Relaxed structures from a DFT study of these cases:
- an O vacancy with added S near the interface of amorphous HfO2 on amorphous InGaZnO4
- an O vacancy near the interface of amorphous HfO2 on amorphous InGaZnO4

They can include metastable forms and reference structures, such as a clean host or a free molecule. Learned potentials proposed many of the starting structures, and made any amorphous part.

A periodic cell (Ga20Hf40In20O159SZn20), relaxed in r2SCAN:
260
Lattice="11 0 0 0 11 0 0 0 26.3517" pbc="T T T"
O 7.856 1.038 0.029
O 6.075 8.395 0.062
In 1.732 9.338 0.216
O 5.183 0.086 0.45
O 4.383 5.728 0.451
Ga 0.879 4.376 0.722
O 3.449 8.295 0.686
In 9.474 2.217 0.888
O 10.38 5.627 0.914
Zn 5.268 2.023 0.999
O 0.236 8.003 1.109
O 7.619 9.793 1.525
Zn 7.034 7.581 1.59
O 7.21 5.484 1.709
In 4.847 9.609 1.839
In 9.72 9.648 1.847
O 0.782 10.333 1.836
In 1.907 1.084 1.936
O 0.825 2.911 2.011
O 1.87 5.431 1.952
Zn 7.295 0.613 2.082
O 3.705 2.179 2.193
In 3.66 6.646 2.235
O 6.689 2.458 2.325
Ga 9.01 5.554 2.294
O 8.845 7.519 2.283
Ga 0.674 6.812 2.462
O 9.297 0.853 2.595
O 9.248 3.69 2.672
Zn 2.956 3.81 2.838
O 5.404 7.796 2.754
O 3.228 10.49 2.85
Zn 6.207 4.232 2.856
O 1.995 7.868 3.147
O 4.534 4.913 3.417
O 5.869 10.911 3.401
O 10.495 5.975 3.646
Ga 1.625 9.66 3.577
Zn 4.256 0.988 3.74
In 0.142 3.895 3.816
Zn 8.165 2.503 3.89
O 10.402 9.364 3.91
O 1.267 0.691 4.085
O 2.052 4.061 4.544
O 7.744 6.037 4.465
In 9.193 7.679 4.5
In 10.241 0.445 4.596
In 5.874 7.253 4.713
Ga 6.878 10.448 4.841
O 3.757 6.903 4.902
O 7.359 8.724 4.948
O 6.783 3.311 5.064
O 8.215 0.748 5.195
O 10.227 2.662 5.185
O 3.796 1.792 5.416
O 2.135 9.523 5.428
In 3.725 4.867 5.475
Ga 7.334 4.877 5.847
In 2.075 0.687 6.094
Ga 3.089 8.098 6.089
Zn 5.468 2.217 6.16
O 6.054 0.171 6.333
O 5.714 5.689 6.254
O 10 7.604 6.427
O 0.03 10.817 6.489
O 4.825 8.602 6.671
Zn 0.472 8.88 6.735
Ga 10.653 3.109 6.939
Ga 7.809 1.017 7.088
O 0.193 4.834 7.186
O 8.46 4.914 7.288
O 1.904 7.507 7.343
O 3.367 4.504 7.475
Ga 9.869 6.131 7.476
Ga 4.987 10.235 7.522
O 1.035 1.982 7.62
Zn 5.656 7.082 7.634
O 9.24 2.188 7.746
O 3.26 10.869 7.738
O 6.535 2.248 7.806
Zn 1.81 5.662 7.958
O 8.578 10.631 8.022
In 10.47 0.466 8.468
O 7.3 7.331 8.55
O 0.747 9.655 8.81
In 7.852 3.561 8.933
Zn 2.162 2.342 9.093
Ga 4.319 4.609 9.107
O 4.572 6.586 9.133
O 5.927 10.492 9.052
O 10.528 6.679 9.16
In 7.702 9.204 9.203
Ga 2.504 10.136 9.273
Zn 5.666 1.526 9.568
O 3.993 2.765 9.584
O 6.146 4.597 9.69
O 2.53 5.467 9.895
Ga 0.072 8.319 9.917
O 9.577 4.005 9.992
O 3.737 9.019 10.027
O 2.15 0.574 10.329
In 6.389 6.6 10.425
Ga 3.279 7.205 10.43
O 9.459 8.996 10.439
O 10.1 0.993 10.497
O 7.36 2.208 10.55
Ga 9.833 5.69 10.603
O 1.321 2.926 10.811
O 1.519 7.877 10.999
O 6.601 8.766 11.037
Ga 5.051 9.845 11.141
O 5.037 0.682 11.24
O 8.304 6.401 11.229
Ga 1.844 4.595 11.385
In 8.254 0.578 11.51
Zn 0.679 0.295 11.57
In 3.416 1.901 11.618
In 10.384 2.943 11.676
O 0.216 5.338 11.787
O 4.602 6.689 11.787
O 3.405 3.974 12.132
Zn 7.095 3.257 12.255
In 8.658 8.174 12.319
O 0.459 9.818 12.676
Ga 4.434 5.242 12.895
Ga 1.108 8.151 12.903
O 4.425 9.447 12.864
O 8.477 10.145 12.892
O 10.738 1.374 13.095
O 7.23 1.503 13.115
O 2.62 1.032 13.339
O 5.933 4.277 13.317
O 10.422 7.367 13.341
S 9.03 4.156 13.444
O 2.067 6.557 13.408
O 1.108 3.758 13.646
Zn 5.638 8.305 13.707
O 7.309 7.55 13.761
Zn 10.112 10.559 13.897
Hf 0.243 5.565 14.002
Zn 3.225 10.289 14.074
Hf 1.213 1.982 14.443
O 1.893 8.722 14.717
O 4.172 5.45 14.765
Hf 7.062 0.917 14.937
Zn 8.238 6.822 15.194
O 5.378 2.203 15.323
Hf 2.993 7.071 15.295
Hf 5.616 4.202 15.398
O 0.359 0.102 15.538
O 4.751 8.091 15.467
O 8.652 10.78 15.46
O 9.95 5.885 15.722
O 1.48 5.676 15.779
O 5.711 10.687 15.819
O 8.149 2.288 15.928
O 7.269 5.176 15.883
O 2.61 2.429 15.952
O 10.86 2.613 15.971
O 3.044 10.663 16.002
Hf 9.099 4.072 16.286
Hf 9.748 0.99 16.592
Hf 4.252 1.131 16.65
Hf 1.313 9.63 16.617
O 7.572 7.794 16.805
Hf 5.892 9.003 17.003
O 10.69 8.167 17.106
O 2.36 7.751 17.175
O 5.286 4.281 17.407
Hf 0.54 6.356 17.441
Hf 1.604 3.211 17.541
O 10.801 4.315 17.591
O 5.744 1.433 18.049
O 10.064 10.516 17.964
O 8.287 4.517 18.06
O 5.133 7.411 18.073
Hf 6.679 5.942 18.162
Hf 8.938 8.653 18.204
O 9.262 1.99 18.345
O 3.32 2.19 18.343
O 7.332 9.926 18.323
O 1.993 10.23 18.363
O 2.026 5.063 18.528
O 4.737 10.003 18.472
O 0.836 1.904 18.802
Hf 3.453 8.44 19.045
Hf 5.126 3.16 19.173
O 8.048 7.066 19.204
O 10.549 6.011 19.337
Hf 9.811 3.796 19.362
Hf 6.199 0.198 19.691
Hf 9.79 0.541 19.708
O 1.593 7.698 19.686
Hf 2.477 0.737 19.757
O 5.827 5.171 19.774
O 9.929 8.704 20.01
O 6.76 2.419 20.179
O 4.477 1.212 20.399
Hf 1.379 5.72 20.386
O 8.623 4.751 20.62
O 2.925 9.847 20.619
O 8.119 10.99 20.639
O 0.504 0.097 20.697
O 4.204 7.542 20.688
O 4.068 3.797 20.807
O 0.426 4.007 20.764
O 9.635 2.235 20.872
Hf 9.229 6.694 20.933
Hf 0.73 9.03 21.077
O 2.217 1.952 21.417
O 5.944 9.928 21.439
Hf 4.647 5.671 21.623
Hf 7.454 3.507 21.723
O 0.155 6.966 21.772
O 7.829 7.823 21.829
Hf 0.361 2.279 21.953
O 2.523 5.885 22.014
Hf 4.076 2.297 22.332
O 6.499 5.188 22.32
Hf 4.143 9.183 22.281
Hf 7.869 9.767 22.339
O 10.048 9.529 22.544
O 2.054 8.638 22.617
O 3.978 0.18 22.842
O 6.107 2.378 22.868
O 8.963 5.735 22.916
O 5.074 7.389 23.113
O 4.144 4.266 23.231
O 8.621 2.976 23.296
O 0.583 0.829 23.481
Hf 1.509 6.918 23.481
O 0.371 3.431 23.566
Hf 7.231 6.738 23.57
O 8.495 0.144 23.926
O 7.284 8.78 24.081
O 3.223 2.092 24.284
Hf 9.65 4.45 24.39
Hf 10.352 10.429 24.364
O 6.096 0.294 24.545
O 3.915 9.252 24.528
Hf 7.242 2.018 24.603
O 0.073 6.024 24.655
O 2.944 6.317 24.716
Hf 4.099 0.234 24.869
O 5.876 5.824 24.888
O 0.582 8.637 24.882
Hf 1.182 2.052 25.052
Hf 4.013 4.351 25.2
O 8.453 6.337 25.316
Hf 4.563 7.411 25.349
O 5.556 3.022 25.696
O 8.235 3.593 25.691
Hf 7.245 10.031 25.774
O 10.749 0.807 25.921
Hf 10.134 7.298 25.904
O 9.277 9.276 25.897
O 10.737 3.358 25.956
O 2.263 3.689 26.015
O 2.365 0.414 26.119
Zn 6.932 4.942 26.248

A periodic cell (Ga20Hf40In20O159SZn20, charge +1, net moment 1 μB), relaxed in r2SCAN:
260
Lattice="11 0 0 0 11 0 0 0 26.3517" pbc="T T T"
O 7.847 1.035 0.04
O 6.066 8.39 0.093
In 1.737 9.306 0.246
O 5.185 0.07 0.449
O 4.398 5.698 0.464
Ga 0.876 4.351 0.726
O 3.457 8.27 0.691
In 9.485 2.19 0.886
O 10.376 5.596 0.922
Zn 5.268 2.005 0.994
O 0.24 7.97 1.123
O 7.623 9.783 1.535
Zn 7.022 7.545 1.597
O 7.209 5.458 1.696
In 4.857 9.586 1.839
O 0.777 10.31 1.846
In 1.907 1.063 1.925
In 9.719 9.618 1.851
O 0.809 2.88 2.007
O 1.867 5.402 1.965
Zn 7.293 0.601 2.088
O 3.699 2.167 2.186
In 3.658 6.625 2.232
O 6.668 2.439 2.338
Ga 9.004 5.529 2.298
O 8.837 7.493 2.279
Ga 0.677 6.788 2.483
O 9.292 0.84 2.6
O 9.242 3.668 2.667
Zn 6.189 4.221 2.833
O 5.397 7.77 2.767
O 3.23 10.472 2.84
Zn 2.96 3.791 2.855
O 2.003 7.847 3.157
O 4.532 4.902 3.438
O 5.867 10.887 3.407
Ga 1.636 9.643 3.577
Zn 4.258 0.975 3.724
O 10.486 5.953 3.654
In 0.139 3.872 3.808
Zn 8.159 2.484 3.879
O 10.389 9.34 3.914
O 1.265 0.669 4.079
O 7.724 6.016 4.448
In 9.173 7.66 4.491
In 10.234 0.427 4.58
O 2.044 4.032 4.557
In 5.855 7.222 4.721
Ga 6.87 10.419 4.846
O 3.745 6.878 4.938
O 7.34 8.692 4.974
O 6.788 3.279 5.068
O 8.208 0.717 5.197
O 10.218 2.644 5.178
O 3.791 1.782 5.402
O 2.141 9.508 5.432
In 3.709 4.843 5.497
Ga 7.325 4.855 5.826
In 2.072 0.676 6.074
Zn 5.468 2.194 6.13
Ga 3.084 8.083 6.113
O 6.048 0.146 6.345
O 5.712 5.661 6.279
O 9.983 7.595 6.418
O 0.023 10.796 6.474
O 4.821 8.567 6.715
Zn 0.46 8.864 6.71
Ga 10.641 3.103 6.925
Ga 7.8 1.003 7.076
O 0.194 4.826 7.182
O 8.452 4.909 7.266
O 1.889 7.515 7.369
O 3.35 4.512 7.512
Ga 9.868 6.117 7.457
Ga 4.973 10.214 7.526
O 1.023 1.971 7.602
O 9.227 2.175 7.733
Zn 5.671 7.048 7.662
O 3.257 10.88 7.731
O 6.517 2.241 7.792
Zn 1.794 5.672 7.976
O 8.554 10.621 8.037
In 10.46 0.453 8.43
O 7.312 7.276 8.611
O 0.725 9.666 8.816
In 7.828 3.57 8.892
Zn 2.181 2.365 9.034
Ga 4.31 4.622 9.141
O 10.53 6.701 9.138
O 5.904 10.463 9.073
O 4.598 6.57 9.189
In 7.692 9.178 9.197
Ga 2.483 10.144 9.253
Zn 5.655 1.519 9.519
O 3.991 2.776 9.585
O 6.14 4.559 9.786
O 9.596 4.05 9.864
O 2.516 5.504 9.931
Ga 0.07 8.329 9.921
O 3.724 9.018 9.983
O 2.156 0.593 10.307
O 9.432 8.944 10.45
O 10.091 0.959 10.467
O 7.367 2.179 10.494
In 6.395 6.576 10.484
Ga 3.273 7.227 10.453
Ga 9.84 5.71 10.557
O 1.328 2.958 10.755
O 1.513 7.922 11.022
O 6.583 8.753 11.047
Ga 5.037 9.878 11.073
O 5.053 0.718 11.22
O 8.314 6.3 11.337
Ga 1.81 4.614 11.404
In 8.221 0.565 11.49
In 10.362 2.9 11.468
Zn 0.705 0.336 11.561
In 3.413 1.919 11.583
O 0.18 5.368 11.785
O 4.592 6.726 11.853
Zn 6.856 3.2 12.126
O 3.378 3.993 12.144
In 8.64 8.181 12.329
O 0.452 9.897 12.69
O 4.343 9.487 12.785
Ga 4.391 5.255 12.936
Ga 1.094 8.229 12.912
O 8.465 10.156 12.884
O 7.194 1.514 13.084
O 10.698 1.486 13.062
S 8.906 4.068 13.167
O 2.586 1.081 13.297
O 5.908 4.3 13.33
O 10.417 7.423 13.304
O 2.052 6.623 13.43
Zn 5.551 8.26 13.507
O 1.067 3.852 13.652
O 7.227 7.519 13.696
Zn 10.098 10.649 13.869
Hf 0.25 5.648 14.012
Zn 3.202 10.335 14.054
Hf 1.22 2.056 14.424
O 1.845 8.786 14.746
O 4.132 5.486 14.803
Hf 7.092 0.994 14.932
Zn 8.14 6.902 15.192
O 5.41 2.264 15.309
Hf 2.947 7.131 15.297
Hf 5.602 4.264 15.438
O 4.731 8.148 15.359
O 8.722 10.887 15.417
O 0.45 0.232 15.478
O 9.774 5.832 15.459
O 8.201 2.419 15.831
O 5.771 10.749 15.831
O 2.627 2.518 15.911
O 1.403 5.831 15.853
O 10.873 2.722 15.963
O 7.208 5.295 16.003
O 3.092 10.712 15.978
Hf 9.12 4.162 16.358
Hf 9.828 1.058 16.567
Hf 4.26 1.209 16.619
O 7.646 8.143 16.681
Hf 1.286 9.745 16.654
Hf 5.83 8.962 16.83
O 10.76 8.149 17.111
O 2.459 7.85 17.197
O 5.255 4.231 17.431
Hf 1.628 3.312 17.517
O 10.841 4.455 17.588
Hf 0.764 6.5 17.697
O 10.394 10.548 17.844
O 5.186 7.325 17.954
O 5.694 1.395 18.067
O 8.308 4.491 18.112
Hf 6.659 5.895 18.23
Hf 9.028 8.716 18.159
O 9.269 1.97 18.306
O 3.307 2.211 18.317
O 2.171 10.294 18.33
O 5.019 9.847 18.542
O 2.11 5.069 18.625
O 7.866 10.326 18.561
O 0.855 2.062 18.796
O 8.089 7.106 19.095
Hf 3.515 8.462 19.058
Hf 5.084 3.123 19.198
Hf 9.881 3.768 19.37
O 10.591 6.005 19.411
Hf 9.607 0.441 19.642
O 1.583 7.649 19.604
Hf 2.445 0.79 19.742
Hf 6.236 0.209 19.768
O 5.839 5.116 19.815
O 9.946 8.762 19.993
O 6.741 2.39 20.163
O 4.446 1.212 20.397
Hf 1.402 5.676 20.512
O 0.43 0.097 20.612
O 8.652 4.726 20.618
O 2.916 9.841 20.603
O 4.198 7.497 20.659
O 9.632 2.186 20.79
O 4.025 3.792 20.83
O 0.424 3.988 20.84
O 8.069 0.126 20.912
Hf 9.24 6.675 20.928
Hf 0.72 9.056 21.079
O 2.186 1.92 21.448
O 5.927 9.887 21.447
Hf 7.461 3.47 21.701
Hf 4.65 5.65 21.673
O 0.168 6.975 21.783
O 7.836 7.802 21.817
Hf 0.308 2.179 21.942
O 2.542 5.912 22.101
O 6.513 5.152 22.33
Hf 4.132 9.177 22.289
Hf 4.056 2.285 22.353
Hf 7.856 9.743 22.393
O 2.042 8.66 22.612
O 10.063 9.499 22.558
O 3.978 0.165 22.845
O 6.097 2.364 22.857
O 8.983 5.72 22.904
O 5.064 7.359 23.1
O 8.635 2.923 23.258
O 4.144 4.252 23.257
O 0.584 0.771 23.48
Hf 1.502 6.961 23.546
O 0.354 3.357 23.559
Hf 7.246 6.705 23.567
O 8.502 0.085 23.991
O 7.262 8.731 24.113
O 3.218 2.064 24.295
Hf 9.666 4.406 24.362
Hf 10.364 10.385 24.39
O 6.099 0.267 24.54
O 3.924 9.229 24.52
Hf 7.241 1.992 24.589
O 0.073 5.991 24.658
O 2.936 6.328 24.761
Hf 4.1 0.21 24.878
O 5.879 5.817 24.89
O 0.596 8.595 24.901
Hf 1.178 2.03 25.042
Hf 4.013 4.337 25.229
O 8.453 6.307 25.31
Hf 4.58 7.4 25.351
O 8.234 3.572 25.645
O 5.556 3.002 25.692
Hf 7.255 10.017 25.791
O 10.753 0.783 25.925
Hf 10.128 7.25 25.925
O 9.286 9.234 25.919
O 10.735 3.339 25.952
O 2.259 3.665 26.017
O 2.365 0.374 26.121
Zn 6.948 4.918 26.232

A periodic cell (Ga20Hf40In20O159SZn20, charge +4), relaxed in r2SCAN:
260
Lattice="11 0 0 0 11 0 0 0 26.3517" pbc="T T T"
O 7.882 1.017 0.018
O 6.102 8.396 0.075
In 1.741 9.327 0.257
O 5.197 0.079 0.467
O 4.462 5.692 0.469
Ga 0.91 4.364 0.725
O 3.475 8.286 0.678
In 9.479 2.21 0.866
O 10.409 5.631 0.911
Zn 5.25 2.012 0.981
O 0.236 8.002 1.135
O 7.66 9.796 1.528
Zn 7.034 7.59 1.609
O 7.231 5.514 1.671
In 1.929 1.086 1.937
In 4.849 9.607 1.854
In 9.734 9.605 1.867
O 0.778 10.338 1.871
O 0.865 2.916 2.03
O 1.881 5.425 1.979
Zn 7.274 0.608 2.075
O 3.718 2.2 2.213
In 3.663 6.642 2.187
O 6.657 2.478 2.305
Ga 9.029 5.569 2.269
O 8.838 7.52 2.326
Ga 0.69 6.818 2.495
O 9.274 3.721 2.617
O 9.232 0.947 2.671
Zn 6.13 4.271 2.685
O 5.385 7.792 2.767
Zn 2.959 3.817 2.893
O 3.241 10.507 2.869
O 2.03 7.867 3.168
O 4.546 4.951 3.468
O 5.908 10.908 3.457
Ga 1.643 9.662 3.582
Zn 4.298 1.01 3.726
O 10.495 5.987 3.668
Zn 8.17 2.536 3.771
In 0.141 3.905 3.786
O 10.381 9.366 3.944
O 1.255 0.709 4.089
O 7.682 6.023 4.456
In 9.156 7.673 4.519
In 10.231 0.465 4.585
O 2.035 4.046 4.613
In 5.833 7.169 4.695
Ga 6.887 10.401 4.907
O 3.752 6.878 5.05
O 7.295 8.655 5.046
O 6.904 3.195 5.106
O 10.2 2.724 5.185
O 8.269 0.609 5.35
O 3.818 1.828 5.416
O 2.139 9.545 5.441
In 3.691 4.832 5.547
Ga 7.317 4.826 5.79
In 2.081 0.719 6.045
Zn 5.535 2.167 6.072
Ga 3.084 8.14 6.151
O 6.077 0.142 6.423
O 5.678 5.548 6.35
O 9.946 7.655 6.473
O 0.02 10.844 6.505
Zn 0.437 8.915 6.706
O 4.802 8.586 6.821
Ga 10.645 3.223 6.894
Ga 7.847 1.044 7.142
O 8.426 4.979 7.245
O 0.148 4.928 7.371
O 1.877 7.642 7.434
O 1.052 2.079 7.537
O 3.242 4.512 7.635
Ga 9.796 6.219 7.564
Zn 5.685 7.036 7.638
Ga 4.928 10.258 7.551
O 3.223 10.931 7.736
O 6.517 2.282 7.792
O 9.285 2.265 7.79
Zn 1.762 5.834 8.03
In 10.583 0.586 8.425
O 8.534 10.864 8.428
O 7.316 7.279 8.64
Zn 2.333 2.847 8.678
In 7.791 3.639 8.797
O 0.676 9.761 8.879
O 5.818 10.531 9.143
Ga 4.383 4.704 9.172
O 4.642 6.578 9.229
In 7.603 9.196 9.158
O 10.359 6.945 9.275
Ga 2.464 10.192 9.252
Zn 5.659 1.546 9.497
O 4.057 2.875 9.583
O 9.405 4.327 9.848
O 6.185 4.558 9.974
O 2.436 5.749 9.99
Ga 10.955 8.546 10.049
O 3.718 9.09 10.032
O 2.181 0.583 10.369
O 7.467 2.118 10.4
O 1.4 3.166 10.497
Ga 3.262 7.356 10.525
O 10.338 1.025 10.562
In 6.378 6.672 10.562
O 9.291 9.257 10.61
Ga 9.711 5.915 10.676
In 8.427 0.423 11.148
In 10.428 3.057 11.071
O 1.426 8.124 11.116
O 6.566 8.844 11.056
Ga 5.058 10.037 11.083
O 5.091 0.926 11.331
Ga 1.769 4.774 11.382
In 3.293 2.005 11.485
O 8.233 6.496 11.499
Zn 0.885 0.227 11.705
Zn 6.568 3.27 11.676
O 0.019 5.247 11.833
O 4.573 6.81 11.891
O 3.236 4.03 12.209
In 8.527 8.386 12.451
O 0.063 9.889 12.704
O 4.415 9.667 12.801
Ga 4.382 5.27 12.876
O 7.97 10.544 12.948
Ga 1.002 8.272 12.969
O 2.22 1.034 13.123
O 7.862 2.17 13.063
O 5.924 4.272 13.118
S 9.294 2.785 13.322
O 2.031 6.568 13.33
O 10.355 7.425 13.355
O 10.193 1.488 13.572
Zn 5.491 8.377 13.625
O 0.766 3.697 13.737
O 7.218 7.752 13.861
Hf 0.263 5.63 14.031
Zn 3.229 10.426 14.045
Zn 9.942 10.411 14.096
Hf 7.122 0.707 14.637
Hf 1.18 1.974 14.617
O 1.942 8.812 14.582
O 4.156 5.435 14.734
O 5.45 2.039 14.877
O 9.558 5.448 15.12
Zn 8.012 6.67 15.146
Hf 3.004 7.108 15.209
Hf 5.539 4.044 15.276
O 4.721 8.144 15.408
O 0.324 0.086 15.542
O 8.603 10.578 15.479
O 8.133 2.133 15.763
O 1.333 5.935 15.775
O 5.818 10.7 15.763
O 2.57 2.58 15.882
O 3.042 10.871 15.921
O 7.076 5.05 15.997
O 10.811 2.527 16.097
Hf 9.123 3.929 16.34
Hf 9.662 0.905 16.61
Hf 4.412 1.299 16.551
Hf 1.414 9.685 16.606
O 7.656 7.727 16.791
Hf 5.96 8.987 16.976
O 4.895 3.518 17.053
O 2.494 7.838 17.112
O 10.76 8.122 17.106
O 10.897 4.462 17.475
Hf 1.649 3.231 17.62
Hf 0.801 6.492 17.711
O 5.766 1.28 18.025
O 8.423 4.561 18.039
O 5.222 7.335 17.982
O 10.054 10.504 17.996
Hf 6.862 5.983 18.121
Hf 9.012 8.623 18.21
O 3.246 2.011 18.317
O 9.244 2.031 18.278
O 7.378 9.868 18.289
O 1.943 10.308 18.329
O 4.809 9.863 18.476
O 2.147 4.993 18.607
O 0.737 2.083 18.939
Hf 3.581 8.318 19.042
Hf 5.116 3.006 19.142
O 8.105 7.054 19.231
Hf 9.957 3.82 19.354
O 5.861 4.907 19.388
O 10.638 5.943 19.396
O 1.633 7.566 19.538
Hf 6.248 0.101 19.703
Hf 9.819 0.604 19.706
Hf 2.512 0.685 19.788
O 10.02 8.596 19.99
O 6.784 2.277 20.143
O 4.497 1.151 20.379
Hf 1.477 5.667 20.525
O 8.674 4.704 20.578
O 4.238 7.365 20.641
O 2.969 9.752 20.558
O 8.193 10.915 20.613
O 0.516 0.075 20.683
O 4.138 3.759 20.815
O 9.633 2.262 20.878
O 0.467 4.017 20.862
Hf 9.303 6.631 20.969
Hf 0.74 9.005 21.083
O 2.253 1.925 21.43
O 5.986 9.866 21.423
Hf 7.528 3.399 21.654
Hf 4.655 5.587 21.717
O 0.248 6.941 21.782
O 7.898 7.788 21.816
Hf 0.395 2.235 21.972
O 2.572 5.853 22.144
O 6.562 5.145 22.188
Hf 4.117 2.252 22.35
Hf 4.168 9.157 22.294
Hf 7.918 9.722 22.342
O 10.128 9.482 22.526
O 2.099 8.626 22.592
O 4.02 0.135 22.83
O 6.149 2.342 22.834
O 9.021 5.704 22.896
O 5.096 7.346 23.094
O 8.642 2.947 23.293
O 4.191 4.217 23.265
O 0.621 0.792 23.483
Hf 7.272 6.696 23.53
O 0.408 3.382 23.582
Hf 1.549 6.947 23.569
O 8.536 0.078 23.913
O 7.3 8.728 24.067
O 3.247 2.032 24.282
Hf 9.693 4.405 24.381
Hf 10.391 10.4 24.371
O 6.124 0.267 24.55
O 3.958 9.214 24.505
Hf 7.245 2.012 24.605
O 0.107 5.994 24.656
O 5.911 5.795 24.85
O 2.984 6.31 24.778
Hf 4.128 0.196 24.88
O 0.635 8.6 24.895
Hf 1.217 2.022 25.062
Hf 4.049 4.337 25.24
O 8.488 6.309 25.285
Hf 4.625 7.403 25.339
O 5.578 2.985 25.675
O 8.269 3.57 25.688
Hf 7.292 10.007 25.765
O 10.776 0.778 25.923
Hf 10.161 7.267 25.902
O 9.309 9.24 25.887
O 10.775 3.341 25.965
O 2.303 3.659 26.033
O 2.396 0.378 26.139
Zn 7.015 4.972 26.205
